First-principles data

formula, symmetry, case, method, remark, result
antiparallel bilayer MgBr2 sliding from AbC AcB to AbC BaC stacking, -, "stacking sequence read from the bottom up, capital letters denote anions", optB86b-vdW, the same calculation in r2SCAN+rVV10 missed its lab check; sensitive to the choice of valence shells, shear domain wall thickness in the FK model 3.49 nm
the reaction SiH2Cl2* → SiHCl2* + H* on Si-terminated C54-TiSi2(111) precovered with 5.9 I per nm², -, 1.36 nm² cell, harmonic transition-state theory on r²SCAN+rVV10//rev-vdW-DF2, "the same calculation in rev-vdW-DF2 missed its lab check on clean surfaces' barriers; the layer has a lower arrangement that the search missed; the surface itself rearranges; counts from the reactant's rearranged layer; the top may be too high, as its layer is in a higher form than the reactant's", "log10 of the reactive uptake coefficient at 300 °C, excluding site blocking by the layer -10.2"
rutile (titanium dioxide), -, "pair made of a F substitutional on O and an O vacancy (FO–VO), net charge +3 e", r2SCAN meta-GGA, -, Bader charge on a single Ti atom at 1.7 Å from the defect centre 2.27 e; Bader charge on a single O atom at 2.1 Å from the defect centre -1.19 e; Bader charge on a single O atom at 2.4 Å from the defect centre -1.16 e; Bader charge on a single O atom at 2.5 Å from the defect centre -1.18 e; Bader charge on a single O atom at 2.6 Å from the defect centre -1.18 e; Bader charge on a single Ti atom at 2.6 Å from the defect centre 2.34 e
homogeneous gas reaction in which WH(O)2Cl and SiH4 swap ligands to yield WH2(O)2 and SiH3Cl, -, -, ωB97X-D3(BJ), -, "bond length r(W–Cl) (reactant 1, reacting bond) 2.26 Å; Mayer bond index for the W-Cl bond that reacts in the first reactant 1.08; q_Hirshfeld(W) in the first reactant 0.77 e; reacting Si-H bond distance in reactant 2 1.48 Å; Mayer bond order of the reacting Si-H bond in the second reactant 0.96; Hirshfeld partial charge on the Si atom of the second reactant 0.29 e"
O dangling bond (backed by three Hf) with added H near the interface of amorphous HfO2 on monolayer WS2, -, 1.9 Å into the a-HfO2 from interface 1, HISS, one site in one model; shallow levels aren't counted; a lower structure may be missing, energetically favoured defect charge q throughout the energy gap of single-layer WS2 0.00 e
a-Ga-Zn-O (cation ratio Ga:Zn = 1:1), -, "Zn atom (neighbours O at 1.92, 1.98, 2.05 and 2.17 Å; nearest metal Ga at 2.82 Å; 2.34 Å from the defect) at an O vacancy with one H 2.5 Å away (charge 0; as H on metal; the missing O was bonded to 1 Ga and 2 Zn; the metals nearest to the vacant site are Ga at 1.6 Å, Zn at 1.7 Å, Zn at 2.3 Å, Ga at 3.2 Å and Ga at 3.4 Å)", LAK on r²SCAN geometries, not checked against measurements; a learned potential made the glass; the isotropic part lacks core polarization; this form is never the stable one in HSE06, A_iso(⁶⁷Zn) -5.0 MHz; principal ⁶⁷Zn HFCC (smallest in magnitude) -3.6 MHz; ⁶⁷Zn hyperfine principal value (intermediate in magnitude) -5.7 MHz; principal value of A(⁶⁷Zn) with the largest magnitude -5.9 MHz
TiN, Fm-3m, "randomly placed S atoms on N sites, 2.9 per 100 lattice sites, or 6% of the N sites, atoms at rest, averaged over directions", r²SCAN + Kubo-Greenwood on PBEsol geometries, -, ρ_res 19.7 μΩ·cm; residual resistivity per unit defect concentration 6.8 μΩ cm per % of sites
zinc-blende InAs, F-43m, "Co on In's site, charge -1, 3 unpaired electrons, no free-carrier scattering, 1e20 defects/cm³", HSE06 (partly with r²SCAN force constants) + T-matrix and Boltzmann transport, the same calculation in r2SCAN missed its lab check on dopants that give free carriers; the defect's scattering is probably a little low; leaves out scattering by the defect's spin or reorientation, κ_L at 200 K 32.2 W/m-K; κ_L at 400 K 16.0 W/m-K; κ_L at 600 K 10.2 W/m-K
tetragonal SrTiO3, I4/mcm, "Al on Ti's site next to F on O's site, charge +1, spin 1/2, on the O site with 4 Sr and 2 Ti at a mean 2.49 Å, about C1 symmetry, nucleus: Sr with 11 O at 2.68 to 2.82 Å and 1 F at 2.94 Å, 2.72 Å from the atom with the most spin", r²SCAN on HSE06 geometries, some of the distortion may be the host's own, Voronoi atomic spin population ρ -0.004 electrons
bilayer of α-In2Se3-type Ga2Te3 (fourfold side up) on α-In2Se3-type Ga2Te3 (fourfold side down) in AbBcA AbCcA stacking, -, "stacking sequence read from the bottom up, capital letters denote anions", DFT-LDA, "not checked against measurements; rough, as the gap is nearly or fully closed; a layer's own planes slip at some shifts, so it may keep its form only by symmetry", vdW gap d_vdW (atomic plane to atomic plane) 3.956 Å
rutile germanium dioxide, -, "pair made of a F substitutional on O and an O vacancy (FO–VO), charge 0, spin 1/2, about C2v symmetry, nucleus: F with 1 Ge at 1.82 Å, part of the defect, 2.18 Å from the atom with the most spin", HSE06 hybrid DFT, in a test radical the isotropic part was over 25% off the all-electron value, a_iso(¹⁹F) -23.3 MHz; axial component b of the fluorine-19 hyperfine interaction (A∥ = a_iso + 2b) 57.6 MHz
O dangling bond (backed by one Al and one H) with F in place of the O near the interface of amorphous Al2O3 on monolayer WSe2, -, 1.9 Å into the a-Al2O3 from interface 2, r²SCAN+rVV10, one site in one model; includes a wider rearrangement of the stack; not checked against measurements, passivation reaction energy (negative if exothermic) exchanging atoms with F2 molecules and O2 molecules (Fermi level at mid-gap of monolayer WSe2) -1.55 eV
2H-aluminum nitride, -, "pair made of a Sc substitutional on Al and a native N interstitial (Sc_{Al}–N_{i}), charge +1, spin 1, about Cs symmetry, nucleus: N with 1 N at 1.26 Å, 2 Al at 1.91 Å and 1 Sc at 2.44 Å, part of the defect, 1.26 Å from the atom with the most spin", HSE06 hybrid DFT, -, nitrogen-14 hyperfine interaction tensor eigenvalue closest to zero -11.0 MHz; nitrogen-14 hyperfine interaction tensor eigenvalue with the middle absolute value 11.2 MHz; largest-magnitude principal value of the ¹⁴N hyperfine tensor 25.6 MHz; core polarisation term of the ¹⁴N isotropic HFCC -18.8 MHz
amorphous SiO2 with 4.1 OH per nm², -, "band of the rock of CH3 bonded to C (mixed with the C-C stretch of CH2 bonded to C and Si; wag of CH2 bonded to C and Si; one mode per cell) at the reacting site after the step O-H* + O-Si(nPr)Cl2* → (O)2Si(nPr)Cl* + HCl (earlier: Si(nPr)Cl3 binds at O-H and loses Cl as HCl), 1.5 nm² cell", DFT (PBEsol), "not checked against measurements; one small patch, and a learned potential made the glass; the product may have lower forms; rough, from few k-points", IR intensity per cell summed over both in-plane directions 37 km/mol
a-In-Ga-O (cation ratio In:Ga = 2:1), -, "Ga atom (bonded to 4 O; to 5 O without the defect; 2.12 Å from the defect) at an O vacancy (charge +2; the missing O was bonded to 1 In and 2 Ga; nearest metals Ga at 2.1 Å, In at 2.2 Å, Ga at 2.6 Å, Ga at 2.8 Å and In at 3.6 Å)", r2SCAN meta-GGA, such values missed their lab check; a learned potential made the glass; includes a lasting rearrangement of the glass, ⁷¹Ga quadrupolar coupling constant C_Q 36.5 MHz; EFG asymmetry parameter η 0.42
fluorine-assisted abstraction BH3* + F* → BH2* + HF* on Ir(211) precovered with 12.8 F per nm², -, lateral cell area: 1.09 nm², harmonic transition-state theory on r²SCAN+rVV10//rev-vdW-DF2, "the same calculation in rev-vdW-DF2 missed its lab check on clean surfaces' barriers; a bond is so stretched that an adsorbate may be little more than its pieces; the layer rearranges into a higher form than its reference, and a lower one may exist; an adsorbed state may be short-lived", "log₁₀(k_−1/s⁻¹), reverse step, per site with θ = 1 for each reacting adsorbate, T = 300 °C -2.2"